A neutral cesium vacancy (V_Cs) in Cs2TiP2 (#72) (30-atom cell) was studied in hybrid DFT (HSE06), where its calculated largest gap near E_F equals 1.028 eV and its calculated ε(lowest unoccupied) − ε(highest occupied) equals 0.000 eV. The (11-20) surface of CdCN2 (R-3m) (8.8 Å film) was studied in DFT (PBEsol), where its specific surface energy equals 0.49 J m⁻². An isolated sheet of SnSe2 (tin(IV) selenide) (#166) (5 layers) was studied in MS-PBEl, where its electron affinity equals 5.28 eV. In the lab, SnSe2 (P-3m1) shows an electron affinity of 5.18 eV (n-type). Within DFT (r2SCAN), a copper dopant on a tin site (Cu_Sn) (7-fold site) in Ru3Sn7 (#229) (1 in 28) is found to have a cell parameter a of 9.374 angstrom, an average nearest-neighbor distance at the 7-coordinate dopant site of 2.782 angstrom and a relative change in mean atomic volume of -0.970 %. Within DFT (r2SCAN), an antimony dopant on a bismuth site (Sb_Bi) in Sc4BiSe2 (#11) (1 in 4) is found to have a substitution energy E_sub of -0.68 eV. The (001) surface of RbO4I (I41/a) (9.7 Å film) was studied in SevenNet-0 (machine-learned potential), where its specific surface energy equals 0.11 J m⁻². ReTe2 (rhenium ditelluride) (#2) was studied in SevenNet-0+D3(BJ) (machine-learned potential), where its volume equals 24.0 Å³ per atom. a CoNi2(001) slab (#141) (15.5 Å film) was studied in DFT (PBEsol), where its specific surface energy equals 2.92 J m⁻².